Relaxed structures from a DFT study of a free-standing (-111) film of 6 cation layers cut from monoclinic (P21/c) ZrO2; with 2 H2O taken up on each face, doped with 1 Sr for Zr and 1 O vacancy per 44 Å² cell

They can include metastable forms, forms that only their symmetry keeps from distorting, and reference structures, such as a clean host or a free molecule. Many lattices were held, and may come from another functional. Learned potentials proposed many of the starting structures, and made any amorphous part.

A film (8 H, 51 O, 1 Sr and 23 Zr atoms), relaxed in r2SCAN+rVV10:
83
Lattice="6.7597 0 0 3.2553 6.5656 0 0 0 34.5" pbc="T T F"
H 1.571 0.793 6.98
H 5.038 0.169 7.135
O 4.837 1.112 7.221
H 3.83 1.168 7.181
O 2.233 1.227 7.526
H 1.729 3.435 7.763
O 8.54 4.302 8.201
O 5.58 3.589 8.77
O 0.171 0.037 8.922
Zr 3.652 4.482 9.315
Zr 5.419 1.545 9.416
O 3.448 2.437 9.471
Zr 2.08 0.871 9.592
O 7.292 6.487 9.561
Zr 7.083 4.492 9.891
O 7.382 2.295 10.201
O 5.162 5.436 10.476
O 2.321 4.619 10.804
O 5.209 1.813 11.457
O 2.363 1.119 11.853
O 6.9 4.246 12.03
Zr 7.149 2.02 12.361
O 3.444 6.551 12.563
Zr 5.397 5.67 12.65
Zr 8.883 4.988 12.821
O 4.093 4.078 12.89
Zr 3.888 2.049 13.043
O 7.377 6.398 13.393
O 1.895 2.979 13.586
O 5.845 2.181 13.953
O 5.192 6.064 14.658
O 9.138 5.26 15.024
O 3.652 1.827 15.203
Zr 7.152 6.18 15.547
O 6.948 4.139 15.665
Zr 2.148 3.239 15.81
Zr 5.634 2.583 15.961
O 0.841 1.677 16.118
Zr 3.884 6.198 16.235
O 4.127 3.987 16.553
O 5.404 0.565 16.747
O 5.85 6.291 17.136
O 1.939 3.691 17.811
O 5.881 2.875 18.191
O 3.655 5.984 18.388
Zr 3.892 3.777 18.728
O 3.682 1.733 18.795
Zr 5.651 0.849 18.955
Zr 2.386 0.172 19.124
O 7.605 5.847 19.282
Zr 7.399 3.811 19.402
O 0.879 1.593 19.69
O 5.407 4.727 19.948
O 2.604 3.871 20.327
O 5.432 1.31 20.937
O 2.618 0.461 21.334
O 7.145 3.589 21.549
Zr 7.407 1.387 21.822
O 3.701 5.898 21.986
Zr 5.645 4.998 22.133
Zr 2.365 4.364 22.363
Zr 4.104 1.408 22.531
O 4.37 3.461 22.536
O 7.59 5.753 22.878
O 2.117 2.317 23.066
O 6.095 1.423 23.399
O 5.415 5.594 24.251
H 5.015 6.473 24.406
O 2.566 4.584 24.508
O 3.869 1.224 24.624
Zr 7.486 5.574 25.116
O 7.07 3.54 25.153
Zr 5.939 1.82 25.345
Zr 2.358 2.646 25.315
O 1.116 1.14 25.686
O 5.505 0.08 26.3
O 4.439 2.932 26.424
Sr 4.043 5.403 26.496
O 6.434 5.556 26.982
O 2.199 3.618 27.196
H 4.158 2.725 27.322
H 8.071 3.896 27.45
H 6.954 6.161 27.52

A film (8 H, 51 O, 1 Sr and 23 Zr atoms), relaxed in r2SCAN+rVV10:
83
Lattice="6.7597 0 0 3.2553 6.5656 0 0 0 35.6" pbc="T T F"
H 1.64 0.806 6.981
H 5.103 0.18 7.129
O 4.904 1.123 7.221
H 3.896 1.18 7.182
O 2.3 1.24 7.529
H 1.8 3.434 7.766
O 8.609 4.302 8.202
O 5.648 3.593 8.77
O 0.24 0.043 8.921
Zr 3.721 4.486 9.315
Zr 5.489 1.55 9.415
O 3.517 2.442 9.475
Zr 2.149 0.875 9.594
O 7.36 6.492 9.557
Zr 7.151 4.497 9.89
O 7.451 2.3 10.201
O 5.231 5.44 10.475
O 2.389 4.628 10.802
O 5.279 1.812 11.456
O 2.432 1.121 11.853
O 6.969 4.252 12.029
Zr 7.218 2.024 12.358
O 3.513 6.556 12.569
Zr 5.465 5.673 12.655
Zr 8.951 4.992 12.82
O 4.16 4.082 12.885
Zr 3.958 2.053 13.041
O 7.446 6.402 13.397
O 1.964 2.983 13.582
O 5.912 2.191 13.949
O 5.262 6.057 14.663
O 9.209 5.261 15.026
O 3.724 1.83 15.202
Zr 7.222 6.182 15.551
O 7.017 4.143 15.679
Zr 2.217 3.241 15.804
Zr 5.706 2.576 15.959
O 0.907 1.676 16.091
Zr 3.95 6.205 16.24
O 4.204 3.989 16.555
O 5.473 0.564 16.757
O 5.919 6.318 17.139
O 2.01 3.664 17.801
O 5.958 2.852 18.192
O 3.724 5.988 18.39
Zr 3.977 3.776 18.709
O 3.773 1.732 18.853
Zr 5.722 0.842 18.993
Zr 2.467 0.16 19.132
O 7.679 5.836 19.265
Zr 7.464 3.804 19.391
O 0.958 1.588 19.705
O 5.485 4.722 19.921
O 2.664 3.891 20.278
O 5.539 1.213 21.018
O 2.719 0.458 21.363
O 7.236 3.572 21.557
Zr 0.763 1.352 21.813
O 3.769 5.897 21.972
Zr 5.713 4.998 22.175
Zr 2.452 4.333 22.283
O 4.424 3.407 22.413
Zr 4.216 1.383 22.64
O 7.686 5.745 22.887
O 2.225 2.286 23.093
O 6.279 1.552 23.524
H 6.552 2.376 23.99
O 5.45 5.384 24.182
O 2.704 4.626 24.354
O 3.927 1.104 24.731
Zr 7.528 5.483 25.043
O 7.303 3.461 25.209
Zr 2.394 2.469 25.255
Zr 4.056 5.44 25.74
O 1.362 0.957 26.094
Sr 5.803 1.963 26.435
O 3.771 3.467 26.413
O 8.955 6.106 26.365
O 6.066 5.393 26.802
H 6.023 6.276 27.193
H 6.564 4.229 27.904
O 6.745 3.371 28.375
H 7.674 3.404 28.619

A film (8 H, 51 O, 1 Sr and 23 Zr atoms), relaxed in r2SCAN+rVV10:
83
Lattice="6.7597 0 0 3.2553 6.5656 0 0 0 35.8" pbc="T T F"
H 1.656 0.859 7.013
H 5.122 0.235 7.167
H 3.915 1.234 7.216
O 4.922 1.178 7.257
O 2.317 1.292 7.56
H 1.814 3.499 7.799
O 8.624 4.365 8.237
O 5.664 3.652 8.808
O 0.255 0.101 8.957
Zr 3.737 4.545 9.352
Zr 5.505 1.608 9.451
O 3.532 2.5 9.508
Zr 2.164 0.933 9.626
O 7.375 6.551 9.595
Zr 7.167 4.557 9.928
O 7.467 2.358 10.237
O 5.246 5.5 10.511
O 2.404 4.686 10.838
O 5.294 1.872 11.492
O 2.448 1.18 11.889
O 6.984 4.31 12.066
Zr 7.233 2.082 12.395
O 0.273 0.049 12.604
Zr 5.481 5.733 12.689
O 4.175 4.14 12.921
Zr 8.966 5.05 12.856
Zr 3.974 2.111 13.078
O 7.461 6.46 13.433
O 1.979 3.041 13.619
O 5.928 2.248 13.987
O 5.276 6.115 14.699
O 9.222 5.318 15.063
O 3.738 1.886 15.239
Zr 7.236 6.239 15.586
O 7.031 4.199 15.715
Zr 2.231 3.297 15.841
Zr 5.722 2.633 15.996
O 0.921 1.732 16.13
Zr 3.963 6.259 16.277
O 4.216 4.044 16.593
O 5.486 0.62 16.794
O 5.932 6.37 17.176
O 2.021 3.72 17.84
O 5.969 2.908 18.231
O 3.737 6.041 18.428
Zr 3.986 3.828 18.749
O 3.782 1.784 18.889
Zr 5.733 0.897 19.028
Zr 2.478 0.21 19.171
O 7.691 5.89 19.304
Zr 7.476 3.858 19.433
O 0.969 1.641 19.742
O 5.495 4.773 19.965
O 2.676 3.943 20.323
O 5.548 1.273 21.052
O 2.731 0.508 21.399
O 7.244 3.629 21.599
Zr 0.775 1.407 21.848
O 3.777 5.949 22.002
Zr 5.72 5.052 22.221
Zr 2.458 4.393 22.33
O 4.438 3.465 22.473
Zr 4.23 1.435 22.672
O 7.685 5.798 22.938
O 2.242 2.342 23.116
O 6.294 1.587 23.558
H 6.58 2.413 24.024
O 5.438 5.472 24.234
O 2.711 4.691 24.406
O 3.934 1.173 24.766
Zr 7.52 5.54 25.102
O 7.311 3.489 25.162
Zr 2.399 2.529 25.273
Zr 4.055 5.517 25.798
O 1.383 1.021 26.186
O 8.944 6.209 26.4
Sr 5.756 2.114 26.45
O 3.706 3.53 26.475
O 6.045 5.251 26.786
H 6.207 5.824 27.541
H 1.155 1.606 27.788
O 7.386 2.063 28.497
H 7.92 2.808 28.787

A film (8 H, 51 O, 1 Sr and 23 Zr atoms), relaxed in r2SCAN+rVV10:
83
Lattice="6.7597 0 0 3.2553 6.5656 0 0 0 34.9" pbc="T T F"
H 1.625 0.733 6.99
H 5.092 0.11 7.143
H 3.884 1.109 7.194
O 4.892 1.052 7.235
O 2.286 1.165 7.538
H 1.787 3.369 7.779
O 8.596 4.237 8.215
O 5.635 3.526 8.787
O 3.481 6.538 8.938
Zr 3.707 4.418 9.332
Zr 5.474 1.482 9.429
O 3.503 2.372 9.483
Zr 2.134 0.806 9.604
O 7.347 6.423 9.575
Zr 7.139 4.428 9.906
O 7.438 2.231 10.213
O 5.218 5.373 10.492
O 2.377 4.552 10.82
O 5.265 1.751 11.469
O 2.418 1.058 11.866
O 6.955 4.182 12.045
Zr 7.206 1.956 12.372
O 3.499 6.487 12.571
Zr 5.453 5.607 12.669
Zr 8.937 4.928 12.837
O 4.15 4.016 12.916
Zr 3.944 1.983 13.056
O 7.429 6.335 13.408
O 1.951 2.916 13.601
O 5.902 2.106 13.965
O 5.244 6.02 14.676
O 9.187 5.209 15.038
O 3.707 1.761 15.216
Zr 7.201 6.121 15.572
O 6.999 4.077 15.658
Zr 2.201 3.18 15.811
Zr 5.686 2.52 15.967
O 0.9 1.623 16.142
Zr 3.932 6.141 16.254
O 4.178 3.931 16.542
O 5.461 0.509 16.775
O 5.901 6.205 17.166
O 1.993 3.68 17.809
O 5.919 2.839 18.181
O 3.695 5.915 18.405
O 3.726 1.674 18.738
Zr 3.963 3.727 18.713
Zr 5.702 0.802 18.987
Zr 2.41 0.154 19.143
Zr 7.45 3.715 19.371
O 7.689 5.792 19.364
O 0.908 1.555 19.636
O 5.448 4.667 19.947
O 2.71 3.745 20.353
O 5.33 1.394 20.967
O 2.762 0.365 21.353
O 7.238 3.746 21.53
Zr 5.816 5.078 22.088
O 3.859 5.555 22.067
Sr 7.442 1.4 22.177
Zr 2.315 4.414 22.249
Zr 4.195 1.339 22.563
O 7.747 5.885 22.994
O 2.647 2.592 23.069
O 5.64 2.479 23.495
O 5.554 5.367 24.14
O 2.591 4.667 24.498
O 3.896 1.137 24.847
O 0.971 1.124 24.95
Zr 7.478 5.609 25.172
Zr 2.461 2.66 25.297
Zr 5.804 2.072 25.496
Zr 4.134 5.646 25.546
O 7.312 3.613 25.588
O 4.292 3.509 26.05
O 5.795 0 26.189
O 5.912 5.878 26.735
H 2.646 0.225 27.113
O 2.246 1.97 27.302
H 7.382 2.193 27.751
O 6.39 2.338 27.753
H 2.9 2.326 27.91
H 6.287 3.292 27.874

A film (8 H, 51 O, 1 Sr and 23 Zr atoms), relaxed in r2SCAN+rVV10:
83
Lattice="6.7597 0 0 3.2553 6.5656 0 0 0 34.9" pbc="T T F"
H 1.635 0.829 6.982
H 5.105 0.22 7.145
H 3.892 1.213 7.185
O 4.9 1.162 7.228
O 2.297 1.263 7.528
H 1.784 3.509 7.764
O 8.597 4.372 8.208
O 5.638 3.652 8.781
O 0.228 0.097 8.933
Zr 3.711 4.544 9.326
Zr 5.477 1.606 9.422
O 3.504 2.497 9.468
Zr 2.138 0.931 9.596
O 7.353 6.549 9.578
Zr 7.142 4.554 9.901
O 7.442 2.356 10.204
O 5.222 5.497 10.485
O 2.381 4.672 10.815
O 5.269 1.881 11.461
O 2.422 1.185 11.86
O 6.959 4.307 12.039
Zr 7.21 2.083 12.364
O 0.248 0.047 12.562
Zr 5.456 5.733 12.661
Zr 8.942 5.055 12.832
O 4.154 4.141 12.91
Zr 3.949 2.108 13.047
O 7.432 6.461 13.399
O 1.954 3.043 13.6
O 5.907 2.229 13.956
O 5.246 6.138 14.667
O 9.191 5.331 15.034
O 3.71 1.89 15.207
Zr 7.197 6.244 15.566
O 7.004 4.198 15.666
Zr 2.206 3.307 15.803
Zr 5.687 2.64 15.958
O 0.904 1.747 16.13
Zr 3.942 6.268 16.253
O 4.178 4.054 16.54
O 5.453 0.624 16.769
O 5.912 6.343 17.158
O 1.994 3.797 17.833
O 5.936 2.902 18.149
O 3.687 6.078 18.395
Zr 3.963 3.833 18.712
O 3.708 1.787 18.752
Zr 5.671 0.911 18.973
Zr 2.4 0.254 19.174
Zr 7.406 3.874 19.339
O 7.701 5.929 19.449
O 0.838 1.664 19.738
O 5.511 4.793 19.713
O 2.933 3.979 20.48
O 5.341 1.616 20.976
O 2.501 0.584 21.333
O 7.313 3.652 21.417
Zr 7.368 1.547 21.887
Sr 5.373 4.734 22.133
O 3.357 6.194 22.145
Zr 8.925 4.569 22.306
Zr 4.035 1.265 22.539
O 2.385 2.555 23.011
O 7.504 5.87 22.991
O 5.834 2.21 23.379
O 5.393 5.465 24.333
O 2.543 4.69 24.456
O 3.84 1.237 24.73
O 0.935 1.154 25.206
Zr 7.31 5.64 25.167
Zr 2.379 2.687 25.313
Zr 5.762 2.049 25.482
O 7.217 3.65 25.515
Zr 4.042 5.663 25.68
O 4.232 3.501 26.059
O 5.624 0.029 26.181
O 5.867 5.916 26.848
H 2.63 0.246 27.248
O 2.211 2.115 27.35
H 7.358 2.273 27.734
O 6.357 2.369 27.717
H 6.2 3.315 27.842
H 2.876 2.517 27.918

A film (8 H, 51 O, 1 Sr and 23 Zr atoms), relaxed in r2SCAN+rVV10:
83
Lattice="6.7597 0 0 3.2553 6.5656 0 0 0 35" pbc="T T F"
H 1.575 0.777 6.985
H 5.033 0.129 7.113
H 3.836 1.138 7.182
O 4.844 1.072 7.216
O 2.236 1.206 7.535
H 1.757 3.344 7.78
O 8.559 4.217 8.208
O 5.595 3.515 8.776
O 3.445 6.534 8.919
Zr 3.668 4.411 9.32
Zr 5.437 1.473 9.416
O 3.467 2.368 9.495
O 7.303 6.416 9.541
Zr 2.097 0.8 9.597
Zr 7.099 4.423 9.893
O 7.398 2.222 10.208
O 5.179 5.365 10.479
O 2.332 4.566 10.804
O 5.228 1.717 11.46
O 2.379 1.037 11.857
O 6.914 4.17 12.031
Zr 7.163 1.94 12.361
O 3.462 6.475 12.584
Zr 5.412 5.59 12.664
Zr 8.896 4.913 12.824
O 4.104 3.996 12.883
Zr 3.91 1.965 13.044
O 7.389 6.315 13.407
O 1.911 2.9 13.579
O 5.857 2.113 13.955
O 5.208 5.962 14.676
O 9.149 5.177 15.033
O 3.672 1.73 15.204
Zr 7.16 6.09 15.573
O 6.958 4.051 15.692
Zr 2.166 3.146 15.778
Zr 5.655 2.477 15.972
O 0.846 1.579 16.078
Zr 3.893 6.113 16.253
O 4.152 3.893 16.544
O 5.414 0.468 16.791
O 5.857 6.242 17.169
O 1.954 3.527 17.767
O 5.897 2.753 18.238
O 3.655 5.892 18.403
Zr 3.908 3.675 18.71
O 3.757 1.606 18.933
Zr 5.667 0.72 19.05
Zr 2.379 0.098 19.177
O 7.592 5.709 19.332
Zr 7.46 3.666 19.388
O 0.835 1.474 19.795
O 5.343 4.686 20.025
O 2.61 3.689 20.179
O 5.578 0.743 21.19
O 2.572 0.411 21.352
O 7.137 3.447 21.552
Zr 0.741 1.43 22.042
Zr 5.754 4.875 22.119
Sr 2.423 4.757 22.217
O 4.519 3.381 22.535
Zr 4.106 1.37 22.666
O 2.209 2.306 23.194
O 7.211 5.847 23.242
O 4.411 6.063 23.306
O 6.051 1.374 23.589
O 2.448 4.794 24.561
O 3.848 1.262 24.908
O 6.919 3.702 24.894
Zr 2.375 2.819 25.229
Zr 7.512 5.669 25.326
Zr 3.987 5.894 25.319
Zr 5.758 2.176 25.491
O 1.096 1.339 25.721
O 4.248 3.652 25.88
O 5.784 0.097 26.275
O 5.758 5.7 26.546
H 5.616 4.812 26.912
O 8.304 4.033 26.972
H 7.176 3.198 27.544
H 2.178 4.392 27.601
O 6.325 2.631 27.677
H 6.632 1.781 28.015

A film (8 H, 51 O, 1 Sr and 23 Zr atoms), relaxed in r2SCAN+rVV10:
83
Lattice="6.7597 0 0 3.2553 6.5656 0 0 0 35" pbc="T T F"
H 1.661 0.756 6.993
H 5.136 0.171 7.164
O 4.922 1.112 7.24
H 3.913 1.154 7.195
O 2.322 1.194 7.535
H 1.793 3.495 7.76
O 8.613 4.353 8.21
O 5.655 3.629 8.785
O 0.244 0.066 8.945
Zr 3.73 4.514 9.326
Zr 5.494 1.577 9.428
O 3.52 2.466 9.456
Zr 2.154 0.904 9.608
O 7.374 6.522 9.605
Zr 7.159 4.525 9.908
O 7.456 2.329 10.205
O 5.237 5.468 10.5
O 2.404 4.628 10.818
O 5.28 1.872 11.466
O 2.434 1.165 11.868
O 6.973 4.285 12.043
Zr 7.216 2.061 12.376
O 0.264 0.02 12.564
Zr 5.473 5.715 12.664
Zr 8.951 5.029 12.828
O 4.176 4.127 12.938
Zr 3.968 2.089 13.062
O 7.443 6.442 13.391
O 1.963 3.016 13.602
O 5.928 2.19 13.971
O 5.271 6.169 14.704
O 9.207 5.289 14.999
O 3.709 1.895 15.215
O 6.984 4.175 15.595
Zr 7.231 6.222 15.573
Zr 2.188 3.289 15.799
Zr 5.678 2.639 15.993
Zr 3.913 6.26 16.193
O 0.958 1.745 16.264
O 5.531 0.62 16.557
O 4.117 4.044 16.569
O 6.238 6.373 17.363
O 8.624 3.971 17.802
O 5.783 2.966 18.165
O 3.841 6.04 18.263
Zr 3.887 3.924 18.709
Sr 5.403 0.565 18.988
O 3.389 2.008 19.035
Zr 2.196 0.385 19.189
Zr 7.315 3.642 19.374
O 7.521 1.684 19.848
O 5.652 4.93 19.861
O 2.369 4.568 20.185
O 5.403 1.172 21.229
O 2.58 0.49 21.374
O 7.141 3.628 21.562
Zr 7.265 1.44 22.035
O 4.225 3.505 22.085
Zr 5.627 5.064 22.159
Zr 2.324 4.404 22.284
O 3.694 5.988 22.283
Zr 4.079 1.483 22.648
O 7.573 5.79 22.977
O 2.126 2.406 23.134
O 5.968 1.898 23.592
O 5.437 5.235 24.195
O 2.557 4.575 24.5
O 3.841 1.145 24.802
Zr 7.4 5.511 25.118
O 1 0.994 25.384
Zr 2.373 2.577 25.394
Zr 5.788 1.918 25.628
O 7.229 3.534 25.591
Zr 4.071 5.528 25.65
O 4.263 3.403 26.114
O 8.914 6.431 26.222
O 5.915 5.769 26.765
H 2.676 0.098 27.164
O 2.259 2.008 27.439
H 7.437 2.124 27.83
O 6.43 2.225 27.831
H 2.916 2.422 28.007
H 6.284 3.171 27.97

A film (8 H, 51 O, 1 Sr and 23 Zr atoms), relaxed in r2SCAN+rVV10:
83
Lattice="6.7597 0 0 3.2553 6.5656 0 0 0 35" pbc="T T F"
H 1.627 0.801 6.996
H 5.099 0.199 7.152
O 4.891 1.141 7.236
H 3.882 1.189 7.195
O 2.288 1.238 7.54
H 1.775 3.487 7.769
O 8.589 4.351 8.212
O 5.628 3.637 8.786
O 0.22 0.075 8.942
Zr 3.703 4.524 9.327
Zr 5.468 1.586 9.429
O 3.496 2.476 9.47
Zr 2.129 0.914 9.61
O 7.345 6.529 9.591
Zr 7.133 4.533 9.906
O 7.429 2.337 10.208
O 5.211 5.478 10.5
O 2.375 4.645 10.817
O 5.255 1.868 11.468
O 2.408 1.169 11.869
O 6.947 4.289 12.043
Zr 7.189 2.064 12.378
O 0.24 0.023 12.57
Zr 5.448 5.718 12.665
Zr 8.926 5.032 12.829
O 4.149 4.128 12.934
Zr 3.941 2.091 13.063
O 7.416 6.445 13.393
O 1.936 3.02 13.603
O 5.901 2.195 13.972
O 5.244 6.168 14.705
O 9.181 5.291 15
O 3.682 1.897 15.215
O 6.958 4.177 15.597
Zr 7.205 6.223 15.573
Zr 2.161 3.291 15.8
Zr 5.651 2.641 15.995
Zr 3.886 6.261 16.194
O 0.931 1.747 16.265
O 5.504 0.622 16.556
O 4.089 4.045 16.57
O 6.21 6.376 17.364
O 8.595 3.973 17.802
O 5.754 2.968 18.166
O 3.812 6.042 18.263
Zr 3.857 3.926 18.709
Sr 5.373 0.567 18.987
O 3.359 2.011 19.037
Zr 2.166 0.387 19.189
Zr 7.286 3.645 19.374
O 7.492 1.686 19.848
O 5.622 4.932 19.861
O 2.338 4.572 20.184
O 5.373 1.173 21.229
O 2.548 0.492 21.374
O 7.11 3.63 21.561
Zr 7.235 1.441 22.034
O 4.194 3.507 22.082
Zr 5.595 5.065 22.157
Zr 2.292 4.407 22.283
O 3.663 5.99 22.283
Zr 4.048 1.484 22.646
O 7.541 5.791 22.976
O 2.095 2.407 23.132
O 5.936 1.9 23.591
O 5.405 5.236 24.193
O 2.524 4.576 24.498
O 3.808 1.146 24.8
Zr 7.367 5.511 25.116
O 0.967 0.996 25.382
Zr 2.34 2.579 25.392
Zr 5.755 1.918 25.626
O 7.196 3.535 25.588
Zr 4.038 5.53 25.648
O 4.231 3.405 26.111
O 8.882 6.432 26.221
O 5.881 5.77 26.763
H 2.643 0.099 27.163
O 2.226 2.011 27.437
H 7.404 2.128 27.827
O 6.397 2.23 27.828
H 2.884 2.425 28.004
H 6.252 3.176 27.965

A film (8 H, 51 O, 1 Sr and 23 Zr atoms), relaxed in r2SCAN+rVV10:
83
Lattice="6.7597 0 0 3.2553 6.5656 0 0 0 35" pbc="T T F"
H 1.645 0.873 6.995
H 5.113 0.255 7.14
O 4.912 1.197 7.233
H 3.904 1.252 7.194
O 2.307 1.307 7.541
H 1.808 3.513 7.777
O 8.617 4.381 8.213
O 5.654 3.674 8.786
O 0.247 0.115 8.939
Zr 3.729 4.562 9.327
Zr 5.495 1.626 9.429
O 3.524 2.516 9.48
O 4.114 0.002 9.578
Zr 2.155 0.953 9.61
Zr 7.161 4.571 9.904
O 7.455 2.375 10.209
O 5.239 5.517 10.499
O 2.4 4.69 10.816
O 5.283 1.899 11.468
O 2.435 1.204 11.868
O 6.974 4.325 12.041
Zr 7.215 2.1 12.377
O 0.267 0.06 12.575
Zr 5.475 5.754 12.664
Zr 8.952 5.069 12.829
O 4.175 4.164 12.928
Zr 3.968 2.128 13.063
O 7.443 6.48 13.393
O 1.963 3.056 13.603
O 5.927 2.234 13.971
O 5.272 6.2 14.705
O 9.208 5.325 15
O 3.709 1.931 15.215
O 6.985 4.211 15.599
Zr 7.231 6.256 15.574
Zr 2.188 3.325 15.8
Zr 5.677 2.673 15.995
Zr 3.914 6.295 16.194
O 0.957 1.78 16.262
O 5.53 0.655 16.557
O 4.116 4.078 16.571
O 6.234 6.41 17.363
O 8.62 4.005 17.803
O 5.778 2.999 18.167
O 3.837 6.074 18.264
Zr 3.882 3.958 18.71
Sr 5.397 0.598 18.988
O 3.383 2.043 19.039
Zr 2.19 0.418 19.191
Zr 7.311 3.676 19.374
O 7.515 1.717 19.849
O 5.646 4.963 19.861
O 2.361 4.603 20.185
O 5.395 1.203 21.229
O 2.57 0.521 21.375
O 7.133 3.66 21.562
Zr 7.256 1.472 22.035
O 4.216 3.536 22.083
Zr 5.617 5.094 22.159
Zr 2.314 4.436 22.284
O 3.685 6.02 22.284
Zr 4.07 1.513 22.647
O 7.563 5.821 22.977
O 2.118 2.438 23.134
O 5.958 1.931 23.592
O 5.427 5.267 24.195
O 2.547 4.608 24.5
O 3.831 1.177 24.801
Zr 7.391 5.544 25.118
O 0.99 1.028 25.382
Zr 2.363 2.611 25.393
Zr 5.778 1.951 25.627
O 7.219 3.567 25.59
Zr 4.061 5.564 25.65
O 4.253 3.436 26.113
O 8.905 6.465 26.222
O 5.905 5.804 26.764
H 2.666 0.133 27.163
O 2.249 2.041 27.438
H 7.428 2.158 27.828
O 6.42 2.259 27.829
H 2.906 2.455 28.005
H 6.275 3.206 27.968
